First-principles data

Calculations on a free-standing (101) film of 8 cation layers cut from polar orthorhombic (Pca21) HfO2 (polar axis c, with 1 H2O taken up on each face per 36 Å² cell) with LDA on r2SCAN+rVV10 geometries (remark: not checked against measurements; includes the effect of the field from its faces' net charge; it may have no barrier to the lower form; only metastable) yield an excess energy per surface area (mean of both faces, relative to the crystal and free H2O at 0 K) of 1.049 J/m² and an energy relative to the bulk monoclinic (P21/c) phase and free H2O at 0 K of 346.5 meV per cation. With LDA on r2SCAN+rVV10 geometries, we obtain for a substrate-free ZrO2 film 3 cation layers thick, cut parallel to the (100) plane of the tetragonal P42/nmc crystal (orientation given in the axes of a 3.6 × 3.6 × 5.2 Å cell, both faces clean) (remark: not checked against measurements; the film left that phase as it relaxed, and what it became depends on the search) an excess energy per surface area (mean of both faces, relative to the crystal) of 1.600 J/m², an energy relative to the bulk monoclinic (P21/c) phase of 1300.4 meV per cation and a magnitude of the difference between its faces' vacuum levels of 0.08 eV. With r2SCAN on r2SCAN+rVV10 geometries, we obtain for an unsupported 5-cation-layer (111) slab cleaved from ferroelectric o-Hf0.5Zr0.5O2 (Pca21) (polar axis c, Hf and Zr in alternate planes, in-plane lattice relaxed, with areas as cut, bare) (remark: not checked against measurements; includes the effect of the field from its faces' net charge) an excess energy per surface area (mean of both faces, relative to the crystal) of 1.393 J/m² and an energy relative to the bulk monoclinic (P21/c) phase of 449.3 meV per cation.